Simulation summary

PBEsol gives Hf0.5Zr0.5O2 (polar orthorhombic Pca2₁) doped with Ca on 6.25% of the cation sublattice and charge-balanced by vacancies on 3.12% of O sites (single-domain (111) epitaxial film at +2% in-plane biaxial strain, single Hf15Zr15Ca2O62 SQS, 1 ∥ long axis, 3 ∥ polarization defined relative to the fluorite phase) (remark: not checked against measurements) a stiffness matrix element C11 of 270 GPa, a stiffness matrix element C22 of 347 GPa, a stiffness matrix element C33 of 354 GPa, a stiffness matrix element C23 of 115 GPa, a stiffness matrix element C13 of 86 GPa and a stiffness matrix element C12 of 110 GPa. LDA predicts that ferroelectric orthorhombic (Pca2_1) HfO2 with 1.56% uncompensated oxygen vacancies (per O site) (single-domain (001)-oriented film, -2% biaxial strain, Hf32O63 supercell, axis 1 along the long axis, axis 3 along the polarization referenced to fluorite) (remark: not checked against measurements) has a stiffness matrix element C11 of 484 GPa, a stiffness matrix element C22 of 418 GPa, a stiffness matrix element C33 of 424 GPa, a stiffness matrix element C23 of 157 GPa, a stiffness matrix element C13 of 159 GPa and a stiffness matrix element C12 of 219 GPa.